First-principles data

fourfold vacancy beside Sc in HfO2 at Δμ(O) = −3 eV was studied in r²SCAN (Freysoldt) (remark: Fermi level 2 eV below the conduction edge), where its formation energy of the defect equals 2.95 eV.